Simulation summary

compound, case, method, remark, net areal density of N atoms added per cycle at 100 °C [atoms/nm²], net areal density of Ta atoms added per cycle at 100 °C [atoms/nm²], net areal density of N atoms added per cycle at 200 °C [atoms/nm²], net areal density of Ta atoms added per cycle at 200 °C [atoms/nm²], net areal density of N atoms added per cycle at 300 °C [atoms/nm²], net areal density of Ta atoms added per cycle at 300 °C [atoms/nm²]
"thermal ALD of TaN on N-terminated ε-TaN(10-11) from TaBr5, then H2, then NH3", "doses: 10 Pa for 2 s then 100 Pa for 10 s then 100 Pa for 10 s, with 5 s purges", a mean-field microkinetic model on r2SCAN+rVV10//rev-vdW-DF2 (worse than guessing on published processes), "this model missed its lab check; the model lacks some of a nitride's states, so a lack of growth may be false; no growth of TaN; that may be false, as this functional puts deposition too far uphill", 0.033, 0.00, 0.00, 0.00, 0.00, 0.00